{"compound": "germanium nitride (Ge3N4)", "space_group": "P31c", "system": "(11-20) in-plane biaxial strain of +2.4%", "method": "PET-OMat-S (machine-learned potential)", "strain energy per atom [meV/atom]": 14.55, "average in-plane stress (tensile positive) [GPa]": 7.486}
{"compound": "Ca2 Mg1 Se3", "space_group": "P-3m1", "method": "GLLB-SC", "CBM effective mass [m_0]": 0.43}
{"compound": "In3 Ti1", "space_group": "I4/mmm", "method": "r²SCAN", "phonon-limited in-plane resistivity ρab at 300 K [uOhm cm]": 16.78, "ρc (phonon-limited, 300 K) [uOhm cm]": 18.06, "EPC constant λ": 0.213, "mean free path le of conduction electrons at 300 K [nm]": 10.64}
{"compound": "TlScF6", "space_group": "R-3", "system": "at 15 GPa", "method": "HSE", "volumetric strain [%]": -31.38}